Calculated properties

crystal, space group, system, functional, remark, result
RbTlS2O8, R32, -, r²SCAN+D3(BJ), -, computed largest energy gap near the Fermi level 4.155 eV; computed HOMO-LUMO gap 2.722 eV
Ba2LaTaO6, R-3, "Li-for-Ta substitution, 1-in-4 replacement", r²SCAN+D3(BJ)-ATM, -, computed largest energy gap near the Fermi level 2.989 eV; computed HOMO-LUMO gap 0.000 eV
Cu2SnCl6, R3, "sheet, 4 layers", r²SCAN+rVV10, doubtful, E_vac − E_CBM 4.86 eV
copper, Fm-3m, "Sb substitutional, 1-in-27 replacement", DFT-r2SCAN, doubtful, electronic density of states near the Fermi level (within about 0.4 eV) 0.313 states/eV per atom